Calculated properties

Formula  System  Method  Remark  Quadrupole coupling C_Q of ¹⁷O [MHz]  Field-gradient asymmetry η
amorphous InGaZnO₄ cooled from the melt at 3 K/ps  O atom (bonded to 2 In, 1 Ga and 1 Zn; 3.08 Å from the defect) at an O vacancy holding two H (charge 0; as two H on metals; the missing O was bonded to 1 In, 1 Ga and 2 Zn; nearest metals Ga at 1.9 Å, Zn at 2.2 Å, In at 2.4 Å, Zn at 2.5 Å and Ga at 3.5 Å)  r²SCAN  such values missed their lab check; a learned potential made the glass  -2.37  0.74